First-principles data

At the PBEsol on r2SCAN geometries level, Ir-site Mn at the energy barrier top for 1/6[11-2] shear on (111) in cubic Ir [Fm-3m, cubic] (remark: not checked against measurements; this method finds another magnetic state) shows a segregation energy (on the site nearest the fault plane, negative if bound) of -0.023 eV.
At the r2SCAN ΔSCF on r2SCAN+rVV10 geometries level, a surface O atom (bonded to H and Hf, and to Hf of the adsorbate; 1.5 Å below the adsorbate-free surface's top heavy atom) beside the adsorbed product of the step O-H* + HfCl4 → O-HfCl3* + HCl on amorphous HfO2 with 6.7 OH per nm² (coverage 0.84 per nm²) (remark: its lab check passed, but had no case like this; one small patch, and a learned potential made the glass; the product may have lower forms) shows a core-level O 1s binding energy (from the vacuum level of the adsorbate-free surface, calibrated to one measured line) of 536.65 eV, a core-level O 1s binding-energy shift (relative to the substrate's own line) of 2.30 eV, an initial-state part of the O 1s shift (relative to the substrate's own line) of 1.28 eV and a final-state (screening) part of the O 1s shift (relative to the substrate's own line) of 1.02 eV.
According to HSE06 on r2SCAN geometries, an O atom (bonded to 2 In and 1 Ga at 1.83 to 2.14 Å) in amorphous phase of In-Ga-Zn-O with 4:2:3 cation stoichiometry (defect-free, quenched sample 4) (remark: such values missed their lab check; a learned potential made the glass) has a quadrupole coupling C_Q of ¹⁷O of 5.15 MHz.
According to ωB97M-V//ωB97X-D3(BJ), gaseous In(CF3)3 (name: tris(trifluoromethyl)indium) (remark: not checked against measurements) has a vertical ionization energy of 11.16 eV, an adiabatic ionization energy of 9.78 eV, a vertical electron affinity of 1.39 eV, an adiabatic electron affinity of 2.44 eV and an anion vertical detachment energy of 3.49 eV.
According to GGA-PBEsol, tetragonal (P42/nmc) ZrO2 with Ba on 3.12% of the cation sites and compensating vacancies on 1.56% of the O sites (stress-free, one quasi-random Zr31BaO63 cell) (remark: not checked against measurements; the cell is held, and may deform if free) has a mean optical permittivity of 5.53.
According to HISS, a threefold-coordinated C atom (Si_3≡C•) near the interface of SiO2 on polar 4H-SiC faces (0.8 Å into the 4H-SiC from interface 2, the C face, (000-1), of 4H-SiC against SiO2, total charge 0, reaction: C-F + H2O → C-OH + HF) (remark: one path at one site in one model; the reactants have a lower arrangement; not checked against measurements) has a forward barrier of 3.75 eV and a reaction energy (final less initial state) of -0.17 eV.
According to CCSD(T)//ωB97X-D3(BJ), gaseous Mg(vinyl)2 (name: divinylmagnesium) (remark: not checked against measurements) has a vertical ionization energy of 8.99 eV, an adiabatic ionization energy of 8.51 eV, an adiabatic electron affinity of 0.30 eV and an anion vertical detachment energy of 0.84 eV.
According to rev-vdW-DF2, atomic phosphorus adsorbed as a layer on Si-terminated tetragonal MoSi2(112) (1.24 nm² cell) has a work function (0.8 per nm²) of 4.62 eV, a mean Bader charge per adsorbate (0.8 per nm²) of -1.05 e, a work function (2.4 per nm²) of 4.78 eV, a mean Bader charge per adsorbate (2.4 per nm²) of -1.04 e, a work function (4.8 per nm²) of 4.82 eV and a mean Bader charge per adsorbate (4.8 per nm²) of -0.89 e.